Computed values

- transfer of one H atom from adsorbed cyclo[C(CH₂CH₃)CH₂CH₂CH₂CH₂] to the surface, giving cyclo[C(CH₂CH₃)CH₂CH₂CH₂CH]*, on the aluminum-terminated (101̄1) facet of Ni₂Al₃: RPBE//rev-vdW-DF2 (remark: not checked against measurements) energy change of the surface reaction, each species adsorbed on its own -0.24 eV